{"compound": "GaBAsSb", "space_group": "R3m", "system": "(11-20) surface, 7.7 Å film", "method": "PBEsol", "ionization energy [eV]": 4.88}